{"compound": "MoSiN4", "space_group": "P-6m2", "method": "r²SCAN", "formation energy [eV/atom]": -0.19}
{"compound": "K10Zn4Ge4Se3S14", "space_group": "I-4m2", "method": "HSE", "formation energy [eV/atom]": -1.04}
{"compound": "ZnGaAsS", "space_group": "R3m", "method": "r2SCAN+rVV10", "formation energy [eV/atom]": -0.67}
{"compound": "Zr2TiO3", "space_group": "P-62m", "method": "r2SCAN+U", "formation energy [eV/atom]": -2.81}
{"compound": "V3B4", "space_group": "P-4m2", "method": "r²SCAN", "formation energy [eV/atom]": -0.88, "measured": "V3B4 (Immm): formation enthalpy -0.72047 eV/atom (298 K)"}
{"compound": "SrWO2N", "space_group": "Pmma", "method": "r²SCAN", "formation energy [eV/atom]": -2.21}
{"compound": "TaF3", "space_group": "Pm-3m", "method": "LDA", "formation energy [eV/atom]": -2.60}
{"compound": "NaTlCl2", "space_group": "R-3m", "method": "r2SCAN+rVV10", "formation energy [eV/atom]": -1.65}
{"compound": "Ni3P", "space_group": "I-43d", "system": "no spin", "method": "r²SCAN", "formation energy [eV/atom]": -0.31, "measured": "Ni3P (I-4): formation enthalpy -52.4 kcal/mol, or -0.568 eV/atom (298 K)"}
{"compound": "SrO2", "space_group": "I4/mmm", "method": "PBE0", "formation energy [eV/atom]": -1.92, "measured": "formation enthalpy -156.4 kcal/mol (single crystal, 298 K)"}
{"compound": "V5O6", "space_group": "P-1", "method": "r2SCAN+U", "formation energy [eV/atom]": -2.31}
{"compound": "HfZrBe4", "space_group": "P6/mmm", "method": "GGA-PBEsol", "formation energy [eV/atom]": -0.16}
{"compound": "NaPbLaSn(P2S6)2", "space_group": "P1", "method": "r²SCAN", "formation energy [eV/atom]": -0.81}
{"compound": "V-phase Sc2AlSi2", "method": "GGA-PBEsol", "formation energy [eV/atom]": -0.78}
{"compound": "TlNbI2Br4", "space_group": "P1", "method": "r2SCAN+rVV10", "formation energy [eV/atom]": -0.84}
{"compound": "Al2VO4", "space_group": "Imma", "method": "r2SCAN+U", "formation energy [eV/atom]": -2.99}